DFT results

At the HSE03 level, the Sc5PSe4(1 0 0) surface (I4/m) (17.0 Å film) shows a calculated energy gap of 0.0 eV.
According to GGA-PBEsol, the CaMgLaAg(1 1 0) surface (P4mm) (5.3 Å film) has a calculated energy gap of 0.0 eV.
At the HSE level, the Ag3PTe4(1 0 0) surface (Pmn21) (4.3 Å film) shows a calculated energy gap of 1.2 eV.
According to HSE, the ZrNi2Si2(1 0 0) surface (I4/mmm) (7.5 Å film) has a calculated energy gap of 0.0 eV.
At the HSE level, BaSrAg2Zn2 (P-3m1) shows a calculated energy gap of 0.0 eV.
At the r²SCAN level, a sheet of PtSeTe (P-3m1) (2 layers) shows a calculated energy gap of 0.0 eV.
At the LDA level, Ti3AsSe3 (P63/m) shows a calculated energy gap of 0.0 eV.
According to HSE, the Zr3Co2Cu3(10-10) surface (P-62m) (11.3 Å film) has a calculated energy gap of 0.0 eV.
According to HISS, the (001) surface of Mg2Rh (Cmcm) (13.4 Å film) has a calculated energy gap of 0.0 eV.
At the GGA-PBEsol level, the Ga3Al2As5(1 0 0) surface (I-4m2) (8.0 Å film) shows a calculated energy gap of 0.9 eV. When Al0.40Ga0.60As (alloy, F-43m) is measured, the band gap is 1.92 eV (film, 296 K, band-edge photoluminescence peak energy, composition by AES).
At the HISS level, Rh2CuAl3 (P2/m) shows a calculated energy gap of 0.0 eV.
According to HSE06+D3(BJ), SnH2F2 (P21) has a calculated energy gap of 4.6 eV.